Computed values

HSE06 + Boltzmann transport with a constant mean free path run on YRhSn (#189), r2SCAN-relaxed structure (remark: not checked against measurements) finished: transverse orbital magnetoresistance Δρ/ρ (averaged over three axes, with field times mean free path at 100 T nm) = 1.5 %, transverse orbital magnetoresistance Δρ/ρ (averaged over three axes, with field times mean free path at 1000 T nm) = 36 %, longitudinal orbital magnetoresistance Δρ/ρ (averaged over three axes, with field times mean free path at 100 T nm) = 0.56 %, longitudinal orbital magnetoresistance Δρ/ρ (averaged over three axes, with field times mean free path at 1000 T nm) = 11 %
r²SCAN + Boltzmann transport with a constant mean free path run on LaPdHg (P-62m), r2SCAN structure (remark: not checked against measurements) finished: transverse orbital magnetoresistance Δρ/ρ (averaged over three axes, with field times mean free path at 100 T nm) = 2.8 %, transverse orbital magnetoresistance Δρ/ρ (averaged over three axes, with field times mean free path at 1000 T nm) = 67 %, longitudinal orbital magnetoresistance Δρ/ρ (averaged over three axes, with field times mean free path at 100 T nm) = 1.3 %, longitudinal orbital magnetoresistance Δρ/ρ (averaged over three axes, with field times mean free path at 1000 T nm) = 26 %